DFT results

sapphire (alumina), Cl–Si complex (Cl_O–Si_Al), charge +1, spin 1/2, about C1 symmetry, nucleus: Al with 5 O at 1.78 to 2.01 Å and 1 Cl at 2.12 Å, 4.1 Å from the atom with the most spin | PBEsol on HSE06 geometries (remark: this charge is never the stable one; the isotropic part lacks core polarization) | isotropic ²⁷Al HFCC: 26.1 MHz | b(²⁷Al) = (A∥ − A_iso)/2: 1.52 MHz
wurtzite aluminum nitride (space group No. 186), C–S complex (C_N–S_N), charge +1, spin 1/2, about Cs symmetry, nucleus: Al with 4 N at 1.88 to 1.90 Å, 4.76 Å from the atom with the most spin, mean of 2 alike | DD-PBE0 on HSE06 geometries (remark: the isotropic part lacks core polarization) | isotropic ²⁷Al HFCC: 3.86 MHz | b(²⁷Al) = (A∥ − A_iso)/2: 1.03 MHz